[optB88-vdW] PdPt2Ge (No. 69), keeping the Pt2NiGe lattice (remark: doubtful: the average over energy may be far from the value at the Fermi level itself, and can even change the other way): density of electronic states g(E) within roughly 0.2 eV on either side of the Fermi level = 0.233 states/eV per atom
[PBEsol] CrB-type MoB: density of electronic states g(E) within roughly 0.2 eV on either side of the Fermi level = 0.446 states/eV per atom, average band velocity magnitude at EF = 5.904 10⁵ m/s
[r2SCAN+SOC] Zr6WPt (I4/mmm), -0.8% uniaxial strain along [110]: density of electronic states g(E) within roughly 0.2 eV on either side of the Fermi level = 1.031 states/eV per atom, strain energy per atom = 0.603 meV per atom, longitudinal stress in uniaxial tension (+) or compression (−) = -1.131 GPa
[PBEsol] RuSn2 (I4/mcm): density of electronic states g(E) within roughly 0.2 eV on either side of the Fermi level = 0.639 states/eV per atom, unscreened plasma energy averaged over polarisation directions = 5.425 eV, in-plane Drude plasma frequency = 5.804 eV, intraband plasma frequency ωp (E ∥ c) = 4.576 eV, bulk resistivity × MFP, directional mean = 10.64 10⁻¹⁶ Ω m², resistivity–mean free path product in the basal plane = 9.709 10⁻¹⁶ Ω m²
[SCAN] Zr3Rh2AuAl3 (P-62m) (remark: doubtful: the average over energy may be far from the value at the Fermi level itself, and can even change the other way): density of electronic states g(E) within roughly 0.2 eV on either side of the Fermi level = 0.392 states/eV per atom
[HSE06] Zn2CuRu (No. 123): density of electronic states g(E) within roughly 0.2 eV on either side of the Fermi level = 0.248 states/eV per atom, average band velocity magnitude at EF = 6.154 10⁵ m/s, G_VRH = 79.18 GPa, isotropic Young's modulus in the Voigt–Reuss–Hill (VRH) scheme = 203.8 GPa, elastic modulus C11 = 255.4 GPa, elastic modulus C12 = 87.58 GPa
[rSCAN] HfPt5Al (P4/mmm): density of electronic states g(E) within roughly 0.2 eV on either side of the Fermi level = 0.286 states/eV per atom
[v2-sregTM] La2Zn2GeSn (No. 187): density of electronic states g(E) within roughly 0.2 eV on either side of the Fermi level = 0.715 states/eV per atom
[LDA] CaGe (No. 63), (001) in-plane biaxial strain of +3%: density of electronic states g(E) within roughly 0.2 eV on either side of the Fermi level = 0.466 states/eV per atom, strain energy per atom = 14.29 meV per atom, mean biaxial stress (tension positive) = 3.084 GPa
[rev-vdW-DF2] Y2ZnSi (Amm2), on the lattice of Y2ZnAl: density of electronic states g(E) within roughly 0.2 eV on either side of the Fermi level = 1.148 states/eV per atom, average band velocity magnitude at EF = 2.402 10⁵ m/s
[PBEsol] MoWC2 (No. 38): density of electronic states g(E) within roughly 0.2 eV on either side of the Fermi level = 0.188 states/eV per atom
[PBEsol] Sc2AlP (Cmcm): density of electronic states g(E) within roughly 0.2 eV on either side of the Fermi level = 0.394 states/eV per atom, G_VRH = 49.20 GPa, isotropic Young's modulus in the Voigt–Reuss–Hill (VRH) scheme = 123.6 GPa, Voigt-Reuss-Hill Poisson ratio ν_VRH = 0.257, longitudinal wave velocity of the polycrystalline aggregate = 6.876 km s⁻¹, transverse sound velocity vt of the polycrystalline aggregate = 3.934 km s⁻¹